compound  symmetry  case  functional  remark  result
Cs2O6IBr  Cm, #8  ε_biax = -1% in the (001) plane  PBEsol  -  maximum distance from O to its first-shell neighbors 1.834 Å; ε_zz (z normal to the (001) plane) 0.995 %
Al2SeS  P-6m2, #187  -  PBE+D3(BJ)  -  lowest Γ-point phonon frequency excluding acoustic modes (imaginary reported as negative) 25.41 cm-1; ⟨ε_∞⟩ 6.413
La2Pd4Ga3Al3  P6/mmm, #191  -  PET-OMat-S (machine-learned potential)  without LO-TO splitting  highest Γ-point phonon frequency 394 cm-1
BaMnAsBi  I-4m2, #119  same cell size and shape as BaMnSbBi  LDA  -  highest spin moment of any atom 3.846 μB